Computed values

compound	symmetry	theory	electronic density of states at the Fermi level N(E<sub>F</sub>) [per eV per atom]
La<sub>2</sub>Au<sub>3</sub>Ge	Pmm2, No. 25	DFT-r2SCAN	0.53
SrSn<sub>3</sub>	R-3m, No. 166	DFT-r2SCAN	0.41
IrZnGa<sub>4</sub>	I4/mcm, No. 140	DFT-r2SCAN	0.40
Ca6Au2NS	P21/c	r2SCAN+rVV10	0.63
La<sub>2</sub>Pd<sub>3</sub>PtAl<sub>2</sub>	P3m1, No. 156	DFT-r2SCAN	0.49
Sc<sub>4</sub>CoPd<sub>3</sub>	P4/mmm, No. 123	DFT-r2SCAN	0.51
LaMnNi4	Cmmm	DFT-r2SCAN	0.63
BaSrIr2	Amm2	DFT-r2SCAN	0.42